Computed values

Crystal  Case  Theory  Remark  C_Q (e²qQ/h) of ¹⁷O [MHz]
amorphous InGaZnO4 generated with a cooling rate of 3 K/ps  O atom (bonded to 2 In and 1 Zn at 1.85 to 2.10 Å), melt-quench model no. 5, without defects  r2SCAN with semicore states  such values missed their lab check; a learned potential made the glass  4.32